Q: What does r2SCAN give for the neutral point defect V_Ge (site 1 of 5) in Sn6Ge5Si (P3m1, #156) (periodic cell with 36 atoms)?
A: The mean outward shift of the defect site's first shell of neighbours is -0.539 Å and the largest shift of a host atom is 1.898 Å.